DFT results

Compound & Symmetry & Case & Method & Remark & Result \\
\hline
AlGaScN$_3$ & P6$_3$mc & phosphorus replacing nitrogen (P$_\text{N}$) (next to 3 Al and 1 Sc), 1 in 18 & DFT (PBEsol) & - & calculated largest gap near E$_F$ 2.217 eV; calculated HOMO-LUMO gap 2.217 eV \\
GaCuMn & P6$_3$/mmc & iron replacing copper (Fe$_\text{Cu}$), 1 in 12 & BEEF-vdW & - & DOS within ~0.4 eV of E$_F$ 0.584 states/eV per atom; degree of spin polarisation around E$_F$ -31.76 %; largest local magnetic moment (spin contribution) 2.981 Bohr magnetons \\
Zn$_2$Zr$_4$S & C2/m & - & DFT-LDA & - & DOS within ~0.2 eV of E$_F$ 0.923 states/eV per atom \\
NiCoSi$_4$ & Pmmn & - & DFT-LDA & - & DOS within ~0.4 eV of E$_F$ 0.200 states/eV per atom \\
Zn$_5$YMg$_7$ & C2 & cadmium replacing zinc (Cd$_\text{Zn}$) (12-fold site), 1 in 10 & PET-OMat-S (machine-learned potential) & - & substitution energy 0.1 eV \\
CdCN$_2$ & R$\bar{3}$m & ruthenium replacing cadmium (Ru$_\text{Cd}$), 1 in 8 & HSE06 hybrid DFT & - & substitution energy 1.3 eV \\
MnZrHfSi$_2$ & C2/m & - & DFT (PBEsol) & - & mean atomic volume 16 Å³/atom \\
Sn$_2$In$_4$Au$_3$ & I$\bar{4}$m2 & - & PET-OMat-S (machine-learned potential) & - & mean atomic volume 25 Å³/atom \\
Ag6Cd2HgSn3S6Se6 & P1 & - & DFT (PBEsol) & - & mean atomic volume 26 Å³/atom \\
Al$_2$Ti & Pmmn & (010) face, 9.4 Å film & DFT-LDA & doubtful: it includes the strain energy of another functional's geometry & surface energy σ 1.8 J/m^2 \\
AuV$_4$C$_3$ & P6$_3$/mmc & gallium replacing gold (Ga$_\text{Au}$), 25% Ga & r²SCAN+SOC & - & DOS within ~0.4 eV of E$_F$ 0.518 states/eV per atom \\
AlMg$_3$Ba$_2$ & R$\bar{3}$m & neutral barium-on-magnesium antisite defect (Ba$_\text{Mg}$), 24-atom cell, from the pure elements & LAK & doubtful: it includes the strain energy of another functional's geometry & formation enthalpy 0.8 eV \\
WSSe & Pnnm & neutral vacancy on the tungsten sublattice (V$_\text{W}$), 24-atom cell & rev-vdW-DF2 & - & calculated HOMO-LUMO gap 0.063 eV \\
Y3PtAl3Si2 & P-62m & neutral Y interstitial, 27-atom cell, from the pure elements & HSE06 hybrid DFT & doubtful: it includes the strain energy of another functional's geometry & formation enthalpy 6.3 eV \\
Zn$_4$HgS$_3$Te$_2$ & Cm & neutral tellurium self-interstitial (Te$_\text{i}$), 30-atom cell, from the pure elements & DFT (PBEsol) & - & formation enthalpy 2.5 eV \\
Fr4HfTe4 & I-42m & (110) surface, 5.5 Å film & MS0 & - & valence band maximum below the vacuum level 3.8 eV \\
Nb & Im$\bar{3}$m & iron substitutional (Fe$_\text{Nb}$), 1 in 32 & MACE-MPA-0 (machine-learned potential) & - & substitution energy -0.1 eV \\
PtZrSe$_2$Te$_2$ & P$\bar{3}$m1 & - & HSE06 hybrid DFT & - & DOS within ~0.4 eV of E$_F$ 0.208 states/eV per atom \\
CoNi & Pnma & (100) surface, 8.5 Å film & HSE06 hybrid DFT & - & calculated band gap E$_g$ 0.0 eV \\
SnGeSeTe & P3m1 & neutral germanium self-interstitial (Ge$_\text{i}$), 48-atom cell, from the pure elements & DFT (PBEsol) & doubtful: the cells may differ in a second way, such as a distortion that only some of them made, so their differences needn't come from the stated change & formation enthalpy 2.2 eV \\
Ge$_2$STe & P2$_1$/m & (010) face, 6.0 Å film & HISS & - & calculated band gap E$_g$ 1.4 eV \\
In2Ga2AsSb3 & P3m1 & - & MACE-MPA-0 (machine-learned potential) & - & frequency of the lowest Γ-point optical mode (negative values denote imaginary frequencies) 31.82 cm^-1 \\
PtV & P4/mmm & (110) face, 17.0 Å film & r2SCAN meta-GGA & - & DOS within ~0.2 eV of E$_F$ 0.843 states/eV per atom \\
Mg$_2$B & C2/m & (100) face, 10.8 Å film & HSE06 hybrid DFT & - & DOS within ~0.2 eV of E$_F$ 0.234 states/eV per atom \\